DFT results

* hexagonal K2CO3 (P6_3/mmc, no. 194), uniaxial [0001] strain of -1.5%: DFT (PBE) average Poisson strain 0.325 %
* CdHgTe2 (R3m), +4.5% uniaxial strain along [0001]: DFT (PBEsol) average Poisson strain -1.228 %
* rutile-type FeF2, uniaxial [001] strain of +1%: DFT (PBE) average Poisson strain -0.396 %
* h-BN, uniaxial [1-100] strain of -1.5%: rVV10 average Poisson strain 0.113 %
* In2GaAsSb2 (P3m1), -1% uniaxial strain along [1-100]: DFT (PBE) average Poisson strain 0.289 %
* SnSi4C5 (P3m1), -2% uniaxial strain along [1-100]: DFT (PBE) average Poisson strain 0.331 %
* CaC2-type BaO2, uniaxial [110] strain of +1.5%: DFT (PBEsol) average Poisson strain -0.315 %
* tetragonal PbCdF4 (P4/mmm, no. 123), uniaxial [110] strain of +1.5%: DFT (PBE) average Poisson strain -0.427 %
* hexagonal MoN (P6_3/mmc, no. 194), uniaxial [0001] strain of -0.8%: DFT (PBEsol) average Poisson strain 0.205 %
* tetragonal In5Bi3 (I4/mcm, no. 140), uniaxial [110] strain of +0.75%: DFT (PBE) average Poisson strain -0.305 %
* tetragonal SrAl4 (I4/mmm, no. 139), uniaxial [001] strain of +3%: DFT (PBE) average Poisson strain -0.792 %
* CrTiN2 (P4/mmm), +3.6% uniaxial strain along [001]: DFT (PBEsol) average Poisson strain -0.540 %